DFT results

N_O with an additional F near the a-SiO$_2$/a-InGaZnO$_4$ interface, model 2, 3.5 Å into the a-InGaZnO$_4$ from interface 1
functional: HSE06
remark: one site in one model; a metastable level; the glass itself may hold the carrier; includes a wider rearrangement of the stack; an unsure charge correction; this method missed its lab check
E(+6/+5) − E$_V$, with E$_V$ of amorphous InGaZnO$_4$: 1.67 eV